formula	symmetry	functional	formation energy per atom [eV per atom]
MgHfNi2	P4/mmm	r2SCAN	-0.3
V2Pd8Ge	Immm, no. 71	r2SCAN	-0.3